Computed values

amorphous-phase LaAlO<sub>3</sub>, reaction La-O + CH3OH → La-OCH3 + H-O of one molecule with one La-O bond, at one 2.45 Å bond picked for a low transition state, with the attacked La bonded to 7 O, and the leaving O to 1 Al and 2 La at angles of 96° and 122° to the bond, before the molecule comes by r2SCAN+rVV10 (remark: a learned potential made the glass) -> Bader charge of the attacked La 2.19 e, Bader charge of the leaving O -1.51 e
amorphous-phase La<sub>2</sub>Si<sub>2</sub>O<sub>7</sub>, reaction La-O + H2S → La-SH + H-O of one molecule with one La-O bond, at one 2.43 Å bond picked as typical, with the attacked La bonded to 6 O, and the leaving O to 1 Si and 2 La at angles of 116° and 136° to the bond, in the product by r2SCAN+rVV10 (remark: a learned potential made the glass; other bonds change too; the attacked bond doesn't fully break) -> Bader charge of the attacked La 2.19 e, Bader charge of the leaving O -1.48 e, Bader charge of the molecule's S -0.53 e, Bader charge of the transferred H 0.53 e